First-principles data

GGA-PBE predicts that MgInAlO4 [R3m] (+1% uniaxial strain along [1-100]) has a strain energy of 0.600 meV per atom and a σ (uniaxial, tension positive) of 1.652 GPa.
r²SCAN predicts that orthorhombic Ti4VCN4 [Immm, no. 71] has a unit-cell parameter a of 2.990 Å, a b of 4.215 Å, a c of 14.99 Å, a ρ of 5.456 g cm⁻³, an avg. NN distance rNN of 2.104 Å and a shortest center-to-vertex distance in the Ti coordination polyhedron of 2.094 Å.
GGA-PBE predicts that cubic MnZn4 [Im-3m, no. 229] (+2% uniaxial deformation along [001], cell otherwise fixed) (remark: not the ground state) has a magnetic moment per atom of 0.0 μ_B/atom.
GGA-PBE gives tetragonal LiY2Si2 [P4/mbm, no. 127] a D(E) averaged from about 0.2 eV below to about 0.2 eV above EF of 0.618 states/eV per atom, a Voigt–Reuss–Hill shear modulus of 47.66 GPa, a Young's modulus E in the Hill approximation of 116.1 GPa, a second-order elastic constant C11 of 101.8 GPa, a second-order elastic constant C12 of 39.77 GPa and a second-order elastic constant C13 of 54.83 GPa.
GGA-PBEsol gives orthorhombic ordered AlSb0.75As0.25 [Amm2, no. 38] (+1.6% (001) biaxial strain) a strain energy of 3.614 meV per atom and a half-trace of the in-plane stress tensor (compression negative) of 1.308 GPa.
GGA-PBEsol gives a sheet of Sb2SeTe2 (+1.5% uniaxial strain along a shortest lattice vector, other dimensions held) a strain energy of 1.261 meV per atom and a uniaxial stress (tension positive) of 0.928 N/m.
GGA-PBEsol predicts that monoclinic HfZr2Nb2N5 [Cm, no. 8] (uniaxially strained by -3% along [010]) has a volume of 11 Å³ per atom.
DFT-LDA gives α-WC (+1.5% (0001) biaxial strain) a D(E) averaged from about 0.2 eV below to about 0.2 eV above EF of 0.164 states/eV per atom and an average vF of 5.049 10⁵ m/s.